Simulation summary

rubidium astatide (space group Fm-3m) by r²SCAN+rVV10 => closest Rb–At contact distance 3.73 Å
cesium thallium protactinium bromide (Cs2TlPaBr8) (space group P2/m) by r²SCAN+rVV10 => closest Pa–Br contact distance 2.70 Å, closest Tl–Br contact distance 3.12 Å, closest Cs–Br contact distance 3.42 Å
orthorhombic copper germanate by r²SCAN+U => closest Ge–O contact distance 1.74 Å, closest Cu–O contact distance 1.94 Å
TlOsCl5 (space group P-1) by r²SCAN+rVV10 => closest Os–Cl contact distance 2.30 Å, closest Tl–Cl contact distance 3.24 Å